trigonal TaMo3S7Se (space group No. 156), neutral Se_{S} (site 3 of 7), 48-atom cell by r2SCAN+D3(BJ) → density of states within about 0.4 eV of the Fermi level 0.182 states/eV per atom